Calculated properties

| Crystal | Symmetry | System | Functional | Typical spacing from one iridium atom to the closest other iridium atom [Å] | Typical shortest Ir–Rh distance for each Ir atom [Å] | Typical spacing from one rhodium atom to the closest other rhodium atom [Å] |
|---|---|---|---|---|---|---|
| Rh | Fm-3m | randomly placed Ir atoms on Rh sites, 25.0 per 100 lattice sites | DFT-PBEsol | 2.67 | 2.67 | 2.67 |